formula; symmetry; functional; mixing energy relative to CaCuTeF and CaAgTeF in the P4/nmm structure [meV atom⁻¹]
Ca4CuAg3Te4F4; No. 121; r²SCAN; 12.38
Ca4Cu3AgTe4F4; No. 121; PBEsol; 10.65